Simulation summary

| Compound | System | Theory | Remark | C_Q (e²qQ/h) of ¹⁷O [MHz] |
|---|---|---|---|---|
| amorphous In-Zn oxide (In:Zn = 1:3) | O atom (bonded to 4 Zn; 3.95 Å from the defect) at interstitial H (charge +1; as a hydroxyl; nearest metals Zn at 2.4 Å, Zn at 2.5 Å, Zn at 2.6 Å, In at 2.7 Å and Zn at 2.8 Å) | HSE06 on r²SCAN geometries | such values missed their lab check; a learned potential made the glass; includes a lasting rearrangement of the glass | -2.85 |